Crystal	Case	Functional	Remark	Result
C replacing Si at the coincidence heterointerface of CoSi(001) in the B20 structure and the Ti-terminated (111) face of TiN	substituting for Si 1.3 Å from the interface plane, one solute atom per 1.15 nm², matched at 6:15 surface cells, rotated by 0°, TiN strained by 1.5% and -2.4%	DFT-r2SCAN	not checked against measurements; an idealized interface, with no sites tried inside the TiN; may not be fully relaxed; the host has moments that may be an artifact; the interface was relaxed in a higher electronic state	segregation energy from a substitutional site in bulk CoSi (negative if bound) -2.37 eV
Sb_Si at the coincidence interface of B20 CoSi(001) with O-terminated α-quartz SiO2(0001)	one solute atom per 1.54 nm², matched at 8:7 surface cells, rotated by 0°, SiO2 strained by 2.9% and 1.8%	RPBE	not checked against measurements; an idealized interface, with no sites tried inside the SiO2; the partner has distorted; the host has moments that may be an artifact; the interface was relaxed in a higher electronic state	segregation energy from a substitutional site in bulk CoSi (negative if bound) (most stable site) -1.78 eV